DFT results

Crystal; Case; Theory; Remark; Result
clean rutile SnO2 (110) surface; ordered monolayer of the carboxylic acid C13H10O2 (R-COOH → RCOO* + H*, R = biphenyl-4-yl, H* on a surface anion); BEEF-vdW on rev-vdW-DF2 geometries; "not checked against measurements; sensitive to the slab's thickness; a small difference, which magnifies errors; at one density or more, not every molecule is bonded to the surface; at one density or more, protons moved, so the layer isn't quite the equation's product"; reaction energy per added molecule (on going from 3.11 to 4.66 per nm², negative if favourable) -1.4 eV
indium zinc oxide (amorphous, 5 In per 1 Zn); Zn atom (bonded to 4 O at 1.84 to 2.05 Å), pristine, quenched model 4; LAK on r²SCAN geometries; "such values missed their lab check; a learned potential made the glass"; quadrupole coupling C_Q of ⁶⁷Zn -26.3 MHz